| Crystal | Space group | System | Theory | Remark | Result |
|---|---|---|---|---|---|
| AlH3(N(CH3)3)* on Cl-precovered Ir(111) (6.8 Cl/nm²) | - | cell cross-section 1.03 nm^2 | rev-vdW-DF2 | this method missed its lab check on clean surfaces; an adsorbed state may be short-lived; it may split as it lands | energy of adsorption (negative = exothermic) -4.79 eV |
| cubic BAs | F-43m | Cu on B's site, net spin 1 μB at charge -1 and 0 μB at charge -2 | HSE | - | (-/2-) thermodynamic transition level above the valence band edge 0.99 eV; (-/2-) thermodynamic transition level below the conduction band edge 0.83 eV |
| hafnium zirconate (HfZrO4) | Pc | V_Zr–W_Hf complex, polar o-phase, (001) planes stacked Hf/Zr/Hf/Zr, q = -1, spin state S = 1/2, local symmetry ~C1 | PBEsol on HSE06 geometries | this charge is never the stable one | sum of Hf atomic spin populations 0.00 electrons; sum of O atomic spin populations 1.01 electrons; sum of W atomic spin populations 0.00 electrons; sum of Zr atomic spin populations -0.01 electrons |
| rutile SnO2 | P42/mnm | Ca on Sn's site, in its lowest form at each charge | HSEsol | not checked against measurements | relaxation volume at charge -1, Fermi level at the top of the valence band 11.8 Å³; relaxation volume ΔV_rel of the -1 charge state, Fermi energy at the conduction band edge 3.2 Å³ |